Formula & Symmetry & System & Theory & Remark & Defect formation energy [eV] \\
\hline
TaNbGa6 & C2/m & neutral H interstitial, 24-atom cell, from the pure elements & r2SCAN & doubtful: it includes the strain energy of another functional's geometry & 1.17 \\